DFT results

## LiPt4Ga2 (P42/mnm)
DFT-r2SCAN results
total magnetic moment per atom: 0.00 μB per atom

## Li3Co3Cr2O8 (F222)
r2SCAN+U results
total magnetic moment per atom: 0.00 μB per atom